Relaxed structures from a DFT study of Re on Zn's site in Zn4SeS3 (P-43m)

They can include metastable forms and reference structures, such as a clean host or a free molecule. Learned potentials proposed many of the starting structures, and made any amorphous part.

A periodic cell (ReS18Se6Zn23, net moment 1 μB), relaxed in DD-RSH-CAM:
48
Lattice="-5.4591 -5.4591 5.4591 -5.4591 5.4591 5.4591 -5.4591 0 -10.9182" pbc="T T T"
Zn -6.839 -1.382 -9.534
Zn -6.938 1.352 -6.806
S -8.131 -2.802 -5.509
Se -5.455 -0.013 -5.47
Se -10.864 -5.392 -5.411
S -8.222 2.729 -5.438
Zn -6.841 -1.429 -4.086
Zn -9.528 1.367 -4.066
Re -9.542 -3.909 -4.037
S -10.897 2.734 -2.761
S -11.007 -2.76 -2.655
S -8.197 -0.048 -2.749
S -2.725 -0.013 -2.732
S -5.487 2.723 -2.749
Zn -12.269 1.364 -1.47
Zn -6.866 -4.078 -1.421
Zn -14.988 -1.38 -1.384
Zn -9.533 -1.42 -1.385
Zn -4.058 -1.409 -1.399
Zn -6.874 1.371 -1.42
Zn -9.506 4.088 -1.443
S -8.191 -2.755 -0.007
Se -10.917 -0.005 -0.005
Se -5.465 -0.009 -0.007
S -8.194 2.732 -0.035
Zn -9.528 -4.07 1.398
Zn -12.342 -1.379 1.393
Zn -6.867 -1.409 1.387
Zn -9.516 1.4 1.382
Zn -4.077 1.396 1.401
Zn -6.862 4.044 1.387
S -13.703 0.078 2.647
S -5.473 -2.747 2.713
S -8.194 -0.007 2.72
S -2.752 -0.024 2.72
S -10.91 2.717 2.727
S -5.465 2.733 2.743
Zn -9.537 -1.412 4.039
Zn -4.05 -1.448 4.045
Zn -6.859 -4.076 4.061
Zn -6.85 1.369 4.064
S -8.211 -2.746 5.442
Se -10.928 -0.012 5.444
Se -5.455 -0.054 5.455
S -8.168 2.728 5.453
Zn -9.524 1.398 6.838
Zn -6.892 -1.425 6.851
S -8.203 -0.01 8.166

A periodic cell (ReS18Se6Zn23, net moment 3 μB), relaxed in DD-RSH-CAM:
48
Lattice="-5.4591 -5.4591 5.4591 -5.4591 5.4591 5.4591 -5.4591 0 -10.9182" pbc="T T T"
Zn -6.958 1.371 -6.799
S -8.136 -2.813 -5.54
Se -10.917 -0.053 -5.456
Se -5.487 -0.016 -5.469
S -8.235 2.765 -5.437
Zn -6.865 -1.453 -4.09
Zn -9.529 1.377 -4.071
Re -9.48 -4.024 -4.019
S -8.206 -0.051 -2.755
S -2.751 -0.024 -2.761
S -10.891 2.767 -2.775
S -11.001 -2.809 -2.68
S -5.475 2.711 -2.746
Zn -12.245 1.372 -1.488
Zn -6.813 -4.029 -1.351
Zn -9.548 -1.447 -1.417
Zn -4.058 -1.408 -1.401
Zn -6.88 1.366 -1.428
Zn -9.51 4.072 -1.394
S -8.205 -2.737 0.002
Se -10.907 -0.01 -0.019
Se -5.467 -0.004 -0.016
S -8.189 2.709 -0.016
Zn -9.543 -4.078 1.381
Zn -12.31 -1.383 1.397
Zn -6.873 -1.391 1.382
Zn -1.39 -1.342 1.377
Zn -9.514 1.384 1.391
Zn -4.086 1.401 1.399
Zn -6.86 4.037 1.389
S -5.475 -2.733 2.693
S -8.192 -0.007 2.732
S -2.766 -0.011 2.726
S -10.907 2.72 2.72
S -13.582 0.017 2.789
S -5.466 2.733 2.75
Zn -6.925 -4.027 3.988
Zn -4.061 -1.452 4.047
Zn -9.545 -1.405 4.042
Zn -6.848 1.374 4.074
Se -5.493 -5.343 5.421
S -8.225 -2.74 5.439
Se -10.903 -0.014 5.477
S -8.165 2.739 5.456
Zn -6.875 -1.455 6.853
Zn -9.502 1.403 6.85
S -8.179 -0.012 8.163
Zn -9.543 -1.345 9.523

A periodic cell (ReS18Se6Zn23, net moment 5 μB), relaxed in DD-RSH-CAM:
48
Lattice="-5.4591 -5.4591 5.4591 -5.4591 5.4591 5.4591 -5.4591 0 -10.9182" pbc="T T T"
Zn -6.907 1.373 -6.846
S -8.136 -2.673 -5.565
Se -5.457 -0.002 -5.476
S -8.215 2.72 -5.46
Zn -6.853 -1.398 -4.068
Zn -9.529 1.382 -4.071
Re -9.423 -3.963 -3.966
S -10.916 2.722 -2.759
S -11.023 -2.675 -2.68
S -8.198 -0.014 -2.742
S -2.732 -0.021 -2.743
S -5.451 2.695 -2.739
Zn -6.854 -4.067 -1.396
Zn -9.528 -1.398 -1.399
Zn -4.065 -1.41 -1.409
Zn -12.297 1.376 -1.444
Zn -6.866 1.381 -1.412
Zn -9.537 4.01 -1.378
S -8.199 -2.739 -0.015
Se -10.928 0 0.002
Se -5.468 -0.016 -0.013
S -8.189 2.696 0.008
Zn -9.512 -4.078 1.386
Zn -12.297 -1.447 1.376
Zn -6.875 -1.404 1.384
Zn -9.525 1.384 1.408
Zn -4.078 1.4 1.375
Zn -6.861 4.043 1.39
S -5.483 -2.737 2.711
S -8.196 -0.014 2.727
S -2.742 0.004 2.693
S -10.928 2.72 2.721
S -5.467 2.716 2.724
S -13.592 -0.104 2.784
Zn -6.869 -4.074 4.046
Zn -9.534 -1.41 4.045
Zn -4.088 -1.383 4.006
Zn -6.864 1.388 4.054
Zn -4.074 4.056 4.051
S -8.204 -2.74 5.437
Se -5.469 -0.017 5.448
S -8.194 2.721 5.447
Se -5.46 -5.456 5.453
Se -10.918 -0.014 5.458
Zn -6.911 -1.384 6.83
Zn -9.533 1.404 6.847
Zn -6.862 4.057 6.841
S -8.218 0.006 8.179

A periodic cell (ReS18Se6Zn23, charge +2, net moment 3 μB), relaxed in DD-RSH-CAM with forces of up to 0.35 eV/Å left:
48
Lattice="-5.4591 -5.4591 5.4591 -5.4591 5.4591 5.4591 -5.4591 0 -10.9182" pbc="T T T"
Zn -6.902 -1.402 -9.46
Zn -6.996 1.315 -6.742
S -8.115 -2.836 -5.49
Se -5.457 0.003 -5.453
Se -10.865 -5.35 -5.368
Se -10.909 -0.036 -5.435
S -8.229 2.758 -5.426
Re -9.529 -3.919 -4.036
Zn -6.784 -1.387 -4.004
Zn -9.518 1.376 -4.049
S -10.889 2.758 -2.759
S -11.001 -2.81 -2.665
S -8.187 -0.033 -2.742
S -2.71 -0.001 -2.704
S -5.479 2.738 -2.735
Zn -12.203 1.316 -1.515
Zn -6.789 -3.981 -1.36
Zn -14.947 -1.387 -1.412
Zn -9.454 -1.396 -1.353
Zn -4.042 -1.384 -1.372
Zn -6.856 1.39 -1.404
Zn -9.545 4.057 -1.378
S -8.187 -2.754 0.019
Se -10.879 0 -0.014
Se -5.471 -0.002 0.003
S -8.169 2.763 -0.033
Zn -12.258 -1.421 1.34
Zn -9.516 -4.065 1.437
Zn -6.859 -1.391 1.403
Zn -9.46 1.412 1.385
Zn -4.12 1.407 1.424
Zn -6.854 4.072 1.405
S -13.691 0.108 2.63
S -5.461 -2.759 2.715
S -8.173 0.005 2.733
S -10.864 2.727 2.726
S -2.773 -0.014 2.752
S -5.469 2.767 2.777
Zn -6.916 -3.989 4.03
Zn -9.524 -1.388 4.034
Zn -4.121 -1.417 4.031
Zn -6.848 1.386 4.075
Se -10.928 -0.01 5.436
S -8.236 -2.746 5.467
S -8.149 2.749 5.468
Zn -6.941 -1.384 6.8
Zn -9.523 1.408 6.811
S -8.198 0.005 8.172

A periodic cell (ReS18Se6Zn23, charge -2, net moment 3 μB), relaxed in HSE06 with forces of up to 0.11 eV/Å left:
48
Lattice="-5.4591 -5.4591 5.4591 -5.4591 5.4591 5.4591 -5.4591 0 -10.9182" pbc="T T T"
Zn -6.825 -1.353 -9.503
Zn -6.913 1.377 -6.859
Zn -9.471 -1.459 -6.78
Se -5.373 0.065 -5.511
S -8.245 2.707 -5.472
S -8.121 -2.737 -5.416
Se -10.833 -5.341 -5.291
Zn -6.787 -1.354 -4.123
Zn -9.532 1.397 -4.024
Re -9.35 -3.878 -3.6
S -8.131 0.029 -2.765
S -11.218 -2.643 -2.744
S -2.692 -0.019 -2.665
S -10.956 2.696 -2.714
S -5.443 2.694 -2.723
Zn -7.358 -3.656 -1.872
Zn -9.216 -1.867 -1.758
Zn -4.053 -1.412 -1.368
Zn -6.865 1.405 -1.387
Zn -9.514 3.992 -1.403
Zn -15.037 -1.324 -1.326
Zn -12.307 1.341 -1.332
Se -10.785 -0.122 -0.143
Se -5.464 -0.003 0.043
S -8.178 2.704 0.043
S -8.12 -2.681 0.222
Zn -12.204 -1.466 1.26
Zn -9.57 1.331 1.359
Zn -4.075 1.426 1.434
Zn -6.824 4.125 1.352
Zn -9.45 -4.066 1.456
Zn -6.839 -1.348 1.545
S -13.572 -0.278 2.688
S -2.776 -0.024 2.741
S -10.845 2.78 2.682
S -5.476 2.776 2.749
S -5.455 -2.726 2.819
S -8.211 0.05 2.801
Zn -9.636 -1.327 4.091
Zn -6.867 1.45 4.093
Zn -6.84 -4.076 4.161
Se -11.066 0.14 5.349
S -8.278 -2.703 5.432
Se -5.476 -0.002 5.464
S -8.195 2.746 5.519
Zn -7.015 -1.315 6.815
Zn -9.635 1.39 6.831
S -8.282 0.06 8.205

A periodic cell (ReS18Se6Zn23, charge -2, net moment 3 μB), relaxed in DD-RSH-CAM with forces of up to 0.11 eV/Å left:
48
Lattice="-5.4591 -5.4591 5.4591 -5.4591 5.4591 5.4591 -5.4591 0 -10.9182" pbc="T T T"
Zn -6.812 -1.347 -9.514
Zn -9.503 -1.442 -6.789
Zn -6.931 1.345 -6.846
Se -5.375 0.045 -5.498
S -8.247 2.703 -5.483
S -8.138 -2.722 -5.435
Se -10.812 -5.318 -5.286
Zn -6.803 -1.357 -4.102
Zn -9.547 1.426 -4.023
Re -9.345 -3.871 -3.623
S -8.113 0.094 -2.767
S -11.213 -2.686 -2.73
S -2.704 -0.014 -2.664
S -10.971 2.71 -2.699
S -5.431 2.708 -2.712
Zn -9.103 -1.882 -1.925
Zn -7.328 -3.778 -1.758
Zn -4.066 -1.418 -1.372
Zn -6.856 1.443 -1.359
Zn -9.498 3.994 -1.405
Zn -15.036 -1.322 -1.321
Zn -12.309 1.334 -1.312
Se -10.764 -0.138 -0.181
Se -5.463 0.004 0.039
S -8.195 2.709 0.075
S -8.156 -2.648 0.193
Zn -12.184 -1.467 1.237
Zn -9.458 -4.053 1.448
Zn -9.608 1.313 1.359
Zn -4.076 1.431 1.432
Zn -6.831 4.133 1.359
Zn -6.848 -1.346 1.528
S -13.537 -0.296 2.68
S -2.79 -0.039 2.73
S -10.88 2.749 2.71
S -5.47 -2.731 2.812
S -8.218 0.052 2.801
S -5.476 2.783 2.753
Zn -9.632 -1.315 4.103
Zn -6.874 1.451 4.094
Zn -6.837 -4.085 4.166
S -8.271 -2.699 5.436
Se -11.079 0.16 5.35
Se -5.48 0.009 5.476
S -8.197 2.749 5.523
Zn -6.995 -1.323 6.836
Zn -9.631 1.392 6.835
S -8.282 0.059 8.208
